{"compound": "Y/GaSb(100) Schottky junction", "method": "r²SCAN", "interface energy [J/m²]": -2.45}
{"compound": "Lu/Si(111) Schottky junction", "method": "r²SCAN", "interface energy [J/m²]": -1.78}
{"compound": "W2B/F-terminated diamond(100) Schottky junction", "method": "r²SCAN", "interface energy [J/m²]": -1.45}
{"compound": "ZrNi/ZnO(000-1) Schottky junction", "method": "r²SCAN", "interface energy [J/m²]": -3.84}
{"compound": "VSi2/InGaAs2(001) Schottky junction", "method": "r²SCAN", "interface energy [J/m²]": 1.49}
{"compound": "NiGa/InAs(110) Schottky junction", "method": "r²SCAN", "interface energy [J/m²]": 0.93}
{"compound": "Zr2Ga/CdS(000-1) Schottky junction", "method": "r²SCAN", "interface energy [J/m²]": -1.06}
{"compound": "α-FeSi2 on Ga2AsP(001)", "method": "r²SCAN", "interface energy [J/m²]": 1.82}
{"compound": "Sn/AlAs(110) Schottky junction", "method": "r²SCAN", "interface energy [J/m²]": 0.66}
{"compound": "Mo3Ge on O-terminated diamond(110)", "method": "r²SCAN", "interface energy [J/m²]": -1.07}
{"compound": "MoSi2 on Ge(001)", "method": "r²SCAN", "interface energy [J/m²]": 2.01}
{"compound": "VSi2/Si(111) Schottky junction, with Mg segregation", "method": "r²SCAN", "interface energy [J/m²]": 1.86}
{"compound": "VSi2/GaAs(110) Schottky junction", "method": "r²SCAN", "interface energy [J/m²]": 1.76}
{"compound": "MoB/Ge(110) Schottky junction", "method": "r²SCAN", "interface energy [J/m²]": 1.78}
{"compound": "TaSi2/Si(111) Schottky junction, with H segregation", "method": "r²SCAN", "interface energy [J/m²]": 1.82}
{"compound": "VIr3/4H-SiC(0001) Schottky junction", "method": "r²SCAN", "interface energy [J/m²]": 1.23}
{"compound": "TiNi/4H-SiC(000-1) Schottky junction", "method": "r²SCAN", "interface energy [J/m²]": 1.01}
{"compound": "HfGe2 on 6H-SiC(000-1)", "method": "r²SCAN", "interface energy [J/m²]": 1.41}
{"compound": "TiSi2/Si(100) Schottky junction, with Cl segregation", "method": "r²SCAN", "interface energy [J/m²]": 1.43}
{"compound": "CoSi/Si(100) Schottky junction, with In segregation", "method": "r²SCAN", "interface energy [J/m²]": 1.54}
{"compound": "Ta5Si3 on Si(111), with segregated N", "method": "r²SCAN", "interface energy [J/m²]": 1.10}
{"compound": "TaB/AlGaN2(10-10) Schottky junction", "method": "r²SCAN", "interface energy [J/m²]": 2.47}
{"compound": "Zr2Si/β-Ga2O3(100) Schottky junction", "method": "r²SCAN", "interface energy [J/m²]": -1.62}
{"compound": "Ca2In/diamond(100) Schottky junction", "method": "r²SCAN", "interface energy [J/m²]": 3.35}